First-principles data

Compound	Symmetry	Case	Theory	Result
SnGeSe4	I-4	-	MS2	calculated smallest direct gap 1.913 eV
ZnHgTe2	P3m1, trigonal	-	PBE+D3	formation energy -0.26 eV/atom
LaOH	Fddd, orthorhombic	at p = 9 GPa	r2SCAN+SOC	volume 16.0 Å³/atom
hexagonal GeSb4Te7	-	+1.2% biaxial strain parallel to (0001)	rVV10	volume 33.5 Å³/atom
Cd2Mg2TeSe3	R3m, rhombohedral	-	GGA-PBEsol	density 4.608 g/cm³; mean distance to the nearest neighbour 2.611 Å; lattice constant a 4.338 Å; lattice constant c 42.33 Å; mean distance from the Cd site to its 4 nearest neighbours 2.666 Å
ZnMg3Si2O8	R-3m, rhombohedral	+1.6% biaxial strain parallel to (0001)	SevenNet-0 (machine-learned potential)	volume 10.0 Å³/atom
GaSe	-	sheet, +1% uniaxial strain along a shortest lattice vector	HSE06@PBE	calculated smallest direct gap 2.588 eV
L12 SnMg3	-	-	GGA-PBE	density of states within about 0.2 eV of the Fermi level 0.396 states/eV per atom; shear modulus (Hill average) 25.46 GPa; Young's modulus (Hill average) 64.37 GPa; elastic constant C11 81.65 GPa; elastic constant C12 27.38 GPa; elastic constant C44 24.40 GPa